Calculated properties

compound & symmetry & case & functional & remark & result \\
\hline
ordered Hg₀.₈Zn₀.₂S & #119 & - & DFT-PBEsol & - & formation energy per atom -0.31 eV/atom \\
Rh₃Mg₂In & #123 & - & HSE12s & - & near-Fermi-level density of states (DOS, window half-width ≈ 0.2 eV) 0.329 states/eV per atom \\
Ti₈Mo₂NiPt & #139 & - & MACE-MPA-0 (machine-learned potential) & - & formation energy per atom -0.28 eV/atom \\
Ir₃Ru & #123 & - & DFT (r2SCAN) & - & V/N 14.0 Å3/atom \\
ordered Ga₀.₈Al₀.₂N & #119 & at 2 GPa & TM & - & V/N 11.1 Å3/atom \\
InPdCu₂Sn₈ & #139 & - & DFT-PBEsol & without LO-TO splitting & highest-frequency Γ mode without LO–TO splitting 156 cm⁻¹ \\
Cu₂CdGeSe₃Te & #8 & -0.5% uniaxial strain along [010] & vdW-DF3-opt2 & - & E_strain 0.148 meV/atom; σ_uniaxial (tensile > 0) -0.282 GPa \\
RbAcTe₂ & #194 & - & DFT-PBEsol & - & V/N 42.1 Å3/atom \\